* OH-terminated a-SiO$_2$, 4.1 OH/nm², etch step (*O)2SiF2 + HF(g) → (*O)SiF3 + *OH (HF breaking the Si-O back bond; once the site has reacted with 1 HF), initial bond lengths at one Si site: Si–F 1.57 and 1.58 Å, Si–O 1.59 and 1.61 Å, cell area 1.45 nm²: transition-state theory on rev-vdW-DF2//r2SCAN+rVV10 (remark: r2SCAN+rVV10 missed its lab check on barriers; one patch of a glass that a learned potential made; one site of one small amorphous model; the surface is metastable, as it has a lower form) log10 of the rate of crossing the barrier in s⁻¹ (from the gas at 1 Torr, per free site, 25 °C) -9.1, log10 of the rate of crossing the barrier in s⁻¹ (from the gas at 1 Torr, per free site, 250 °C) -4.1, log10 of the rate of crossing the barrier in s⁻¹ (from the gas at 1 Torr, per free site, 600 °C) -1.4, log10 of the rate constant of crossing the barrier in s⁻¹ (from the adsorbed state, 25 °C) -8.6, log10 of the rate constant of crossing the barrier in s⁻¹ (from the adsorbed state, 250 °C) 0.4, log10 of the rate constant of crossing the barrier in s⁻¹ (from the adsorbed state, 600 °C) 5.2
* otherwise clean InP(001) with the (2×4) mixed-dimer reconstruction, reaction AsH3(g) + Cl* → AsH2* + HCl(g) (exchange with a surface group; the molecule's H atom bonds to the surface group's Cl atom, and the rest of the molecule stays on the surface) at a surface In atom, H on an adjacent P, 2.77 nm² surface cell: transition-state theory on rev-vdW-DF2//r2SCAN+rVV10 (remark: not checked against measurements; the barrier may be largely the molecule's release from another site; the products lie above the transition state) log10 of the rate of crossing the barrier in s⁻¹ (from the gas at 1 Torr, per free site, 400 °C) -1.1, log10 of the rate of crossing the barrier in s⁻¹ (from the gas at 1 Torr, per free site, 550 °C) -0.5, log10 of the rate of crossing the barrier in s⁻¹ (from the gas at 1 Torr, per free site, 700 °C) 0.0, log10 of the rate constant of crossing the barrier in s⁻¹ (from the adsorbed state, 400 °C) 6.0, log10 of the rate constant of crossing the barrier in s⁻¹ (from the adsorbed state, 550 °C) 7.0, log10 of the rate constant of crossing the barrier in s⁻¹ (from the adsorbed state, 700 °C) 7.6
* NH$_2$/NH-terminated a-Si$_3$N$_4$ (4.3 NH$_2$ nm⁻², 4.3 NH nm⁻²), etch step (*N)3Si(NH2) + H2O(g) → (*N)2Si(NH2)(OH) + *NH (H2O breaking the Si-N back bond), initial d(Si-N) = 1.73, 1.73, 1.79, 1.79 Å at the reacting Si, 1.79 Å bond broken, cell area 1.16 nm²: transition-state theory on r2SCAN+rVV10 (remark: this method missed its lab check on barriers; its edge-sharing tetrahedra may be unusually reactive; one patch of a glass that a learned potential made; one site of one small amorphous model; the surface is metastable, as it has a lower form) log10 of the rate of crossing the barrier in s⁻¹ (from the gas at 1 Torr, per free site, 250 °C) -0.3, log10 of the rate of crossing the barrier in s⁻¹ (from the gas at 1 Torr, per free site, 600 °C) 0.3, log10 of the rate constant of crossing the barrier in s⁻¹ (from the adsorbed state, 25 °C) -1.7, log10 of the rate constant of crossing the barrier in s⁻¹ (from the adsorbed state, 250 °C) 4.2, log10 of the rate constant of crossing the barrier in s⁻¹ (from the adsorbed state, 600 °C) 7.3
* Cl-passivated Si(110), reaction PH3(g) + Cl* → PH2* + HCl(g) (exchange with a surface group; the two bonds swap partners) at a surface Si atom, lateral cell area of 1.25 nm²: transition-state theory on HSE06-D3(BJ)//r2SCAN+rVV10 (remark: not checked against measurements; includes the strain of a crowded layer) log10 of the rate of crossing the barrier in s⁻¹ (from the gas at 1 Torr, per free site, 400 °C) -21.5, log10 of the rate of crossing the barrier in s⁻¹ (from the gas at 1 Torr, per free site, 600 °C) -16.2, log10 of the rate of crossing the barrier in s⁻¹ (from the gas at 1 Torr, per free site, 800 °C) -12.8, log10 of the rate of crossing the barrier in s⁻¹ (from the gas at 1 Torr, per free site, 1000 °C) -10.4
* clean Ti(0001) surface, etch step CF4(g) → CF3 (on 3 Ti) + F (on 3 Ti) (CF4 breaking its C-F bond), A = 1.19 nm² per surface cell: transition-state theory on RPBE//r2SCAN+rVV10 (remark: not checked against measurements; its electronic state is in doubt; r2SCAN+rVV10's magnetism here may be an artefact) log10 of the rate of crossing the barrier in s⁻¹ (from the gas at 1 Torr, per free site, 25 °C) -14.4, log10 of the rate of crossing the barrier in s⁻¹ (from the gas at 1 Torr, per free site, 250 °C) -6.7, log10 of the rate of crossing the barrier in s⁻¹ (from the gas at 1 Torr, per free site, 600 °C) -2.4
* otherwise H-covered Ge(110), reaction SiH3Cl(g) → SiH2Cl* + H* (dissociative adsorption) at two bonded surface atoms (bare Ge and bare Ge), 1.36 nm² cell: transition-state theory on r2SCAN+rVV10 (remark: this method missed its lab check on barriers) log10 of the rate of crossing the barrier in s⁻¹ (from the gas at 1 Torr, per free site, 300 °C) -0.8, log10 of the rate of crossing the barrier in s⁻¹ (from the gas at 1 Torr, per free site, 400 °C) -0.4, log10 of the rate of crossing the barrier in s⁻¹ (from the gas at 1 Torr, per free site, 500 °C) -0.2, log10 of the rate constant of crossing the barrier in s⁻¹ (from the adsorbed state, 300 °C) 6.9, log10 of the rate constant of crossing the barrier in s⁻¹ (from the adsorbed state, 400 °C) 7.6, log10 of the rate constant of crossing the barrier in s⁻¹ (from the adsorbed state, 500 °C) 8.1
* H/AlN(000$\bar{1}$), reaction Ga(CH3)3(g) + H* → Ga(CH3)2* + CH4(g) (exchange with a surface group; the molecule's C atom bonds to the surface group's H atom, and the rest of the molecule stays on the surface) at a surface N atom, H coverage of 3/4 monolayer, surface supercell of 1.00 nm²: transition-state theory on r2SCAN+rVV10 (remark: not checked against measurements) log10 of the rate of crossing the barrier in s⁻¹ (from the gas at 1 Torr, per free site, 1100 °C) 1.0, log10 of the rate of crossing the barrier in s⁻¹ (from the gas at 1 Torr, per free site, 1350 °C) 1.0, log10 of the rate of crossing the barrier in s⁻¹ (from the gas at 1 Torr, per free site, 1600 °C) 0.9, log10 of the rate constant of crossing the barrier in s⁻¹ (from the adsorbed state, 1100 °C) 9.0, log10 of the rate constant of crossing the barrier in s⁻¹ (from the adsorbed state, 1350 °C) 9.8, log10 of the rate constant of crossing the barrier in s⁻¹ (from the adsorbed state, 1600 °C) 10.4
* Si0.5Ge0.5(100)-(2×1), with one Cl on each dimer atom, etch step (*Ge)(*Si)GeCl2 + Cl2(g) → (*Si)GeCl3 + *GeCl (Cl2 breaking the Ge-Ge back bond; once the site has reacted with 1 Cl2), at the Ge that starts bonded to Cl at 2.18, Cl at 2.27, Si at 2.44 and Ge at 2.52 Å, whose 2.52 Å bond breaks, 1.22 nm² cell: transition-state theory on HSE06-D3(BJ)//r2SCAN+rVV10 with a ωB97M-V cluster correction (remark: r2SCAN+rVV10 missed its lab check on barriers; a lower path may exist; includes the strain of a crowded layer; one random arrangement of the alloy) log10 of the rate of crossing the barrier in s⁻¹ (from the gas at 1 Torr, per free site, 25 °C) -10.6, log10 of the rate of crossing the barrier in s⁻¹ (from the gas at 1 Torr, per free site, 250 °C) -4.9, log10 of the rate of crossing the barrier in s⁻¹ (from the gas at 1 Torr, per free site, 600 °C) -1.8, log10 of the rate constant of crossing the barrier in s⁻¹ (from the adsorbed state, 25 °C) -2.2
* hydroxylated monoclinic HfO$_2$($\bar{1}$11) with 2.3 terminal and 2.3 bridging OH/nm², reaction O-Hf(C5H5)(NMe2)2* + H2O → O-Hf(C5H5)(NMe2)(OH)* + HNMe2 (co-reactant's ligand exchange; following O-H* + HfCp(NMe2)3 → O-Hf(C5H5)(NMe2)2* + HNMe2; the grafted Hf is bonded to two O of the surface), lateral cell area of 1.31 nm²: transition-state theory on RPBE//r2SCAN+rVV10 (remark: r2SCAN+rVV10 missed its lab check on barriers; a higher saddle may lie on the way; the barrier may be largely the molecule's release from another site) log10 of the rate of crossing the barrier in s⁻¹ (from the gas at 1 Torr, per free site, 300 °C) -10.5, log10 of the rate of crossing the barrier in s⁻¹ (from the gas at 1 Torr, per free site, 400 °C) -8.7, log10 of the rate constant of crossing the barrier in s⁻¹ (from the adsorbed state, 100 °C) -12.6, log10 of the rate constant of crossing the barrier in s⁻¹ (from the adsorbed state, 200 °C) -7.3, log10 of the rate constant of crossing the barrier in s⁻¹ (from the adsorbed state, 300 °C) -3.8, log10 of the rate constant of crossing the barrier in s⁻¹ (from the adsorbed state, 400 °C) -1.4
* clean GaN(11-20), reaction N2H4(g) → N2H3* + H* (dissociative adsorption; N2H3 goes to the Ga atom and H to the N atom) at two bonded surface atoms (bare Ga and bare N), 1.14 nm² cell: transition-state theory on HSE06-D3(BJ)//r2SCAN+rVV10 (remark: r2SCAN+rVV10 missed its lab check on barriers) log10 of the rate of crossing the barrier in s⁻¹ (from the gas at 1 Torr, per free site, 700 °C) 4.0, log10 of the rate of crossing the barrier in s⁻¹ (from the gas at 1 Torr, per free site, 900 °C) 3.7, log10 of the rate of crossing the barrier in s⁻¹ (from the gas at 1 Torr, per free site, 1100 °C) 3.6, log10 of the rate constant of crossing the barrier in s⁻¹ (from the adsorbed state, 700 °C) 6.2, log10 of the rate constant of crossing the barrier in s⁻¹ (from the adsorbed state, 900 °C) 7.6, log10 of the rate constant of crossing the barrier in s⁻¹ (from the adsorbed state, 1100 °C) 8.6
* (111)A-oriented GaAs with a clean 2×2 surface, reaction SiH4(g) → SiH3* + H* (dissociative adsorption; SiH3 goes to the As atom and H to the Ga atom) at two bonded surface atoms (bare Ga and bare As), lateral cell area of 1.66 nm²: transition-state theory on r2SCAN+rVV10 (remark: this method missed its lab check on barriers; a higher saddle may lie on the way) log10 of the rate of crossing the barrier in s⁻¹ (from the gas at 1 Torr, per free site, 400 °C) -3.6, log10 of the rate of crossing the barrier in s⁻¹ (from the gas at 1 Torr, per free site, 550 °C) -2.5, log10 of the rate of crossing the barrier in s⁻¹ (from the gas at 1 Torr, per free site, 700 °C) -1.7, log10 of the rate constant of crossing the barrier in s⁻¹ (from the adsorbed state, 400 °C) 3.8
* hydroxylated α-Al2O3(0001), with 15.3 bridging OH per nm², reaction O-AlMe2* + O3 → O-AlMe(CH2-OOOH)* (oxidant's insertion; following O-H* + AlMe3 → O-AlMe2* + CH4; the grafted Al is bonded to one O and one OH of the surface), 1.37 nm² cell: transition-state theory on RPBE//r2SCAN+rVV10 (remark: not checked against measurements; a higher saddle may lie on the way; one determinant describes ozone poorly) log10 of the rate of crossing the barrier in s⁻¹ (from the gas at 1 Torr, per free site, 100 °C) -5.1, log10 of the rate of crossing the barrier in s⁻¹ (from the gas at 1 Torr, per free site, 200 °C) -3.5, log10 of the rate of crossing the barrier in s⁻¹ (from the gas at 1 Torr, per free site, 300 °C) -2.5, log10 of the rate of crossing the barrier in s⁻¹ (from the gas at 1 Torr, per free site, 400 °C) -1.7
* TiN(111), with a full layer of O in the places of the next N, and H on one O in three, reaction O-H* + HfCl4 → O-HfCl3* + HCl (first ligand exchange), lateral cell area of 0.93 nm²: transition-state theory on RPBE//r2SCAN+rVV10 (remark: r2SCAN+rVV10 missed its lab check on barriers; a higher saddle may lie on the way) log10 of the rate of crossing the barrier in s⁻¹ (from the gas at 1 Torr, per free site, 300 °C) -9.0, log10 of the rate of crossing the barrier in s⁻¹ (from the gas at 1 Torr, per free site, 400 °C) -7.6
* clean Si$_{0.75}$Ge$_{0.25}$(001)-(2×1), coherently strained to the Si lattice constant (−1.0%), reaction SiH4(g) → SiH3* + H* (dissociative adsorption) at the two atoms of one dimer (bare Si and bare Si), lateral cell area of 2.36 nm²: transition-state theory on rev-vdW-DF2//r2SCAN+rVV10 (remark: r2SCAN+rVV10 missed its lab check on barriers; one random arrangement of the alloy) log10 of the rate of crossing the barrier in s⁻¹ (from the gas at 1 Torr, per free site, 400 °C) 2.2, log10 of the rate of crossing the barrier in s⁻¹ (from the gas at 1 Torr, per free site, 600 °C) 2.4, log10 of the rate of crossing the barrier in s⁻¹ (from the gas at 1 Torr, per free site, 800 °C) 2.6, log10 of the rate of crossing the barrier in s⁻¹ (from the gas at 1 Torr, per free site, 1000 °C) 2.7, log10 of the rate constant of crossing the barrier in s⁻¹ (from the adsorbed state, 400 °C) 8.9, log10 of the rate constant of crossing the barrier in s⁻¹ (from the adsorbed state, 600 °C) 9.6
* Cl/Si(001)-(2×1) with one subsurface C atom under the active site, reaction SiH4(g) + Cl* → H* + SiH3Cl(g) (exchange with a surface group; the two bonds swap partners) at a surface Si atom, lateral cell area of 2.36 nm²: transition-state theory on r2SCAN+rVV10 (remark: not checked against measurements) log10 of the rate of crossing the barrier in s⁻¹ (from the gas at 1 Torr, per free site, 400 °C) -8.2, log10 of the rate of crossing the barrier in s⁻¹ (from the gas at 1 Torr, per free site, 600 °C) -5.7, log10 of the rate of crossing the barrier in s⁻¹ (from the gas at 1 Torr, per free site, 800 °C) -4.1, log10 of the rate of crossing the barrier in s⁻¹ (from the gas at 1 Torr, per free site, 1000 °C) -2.9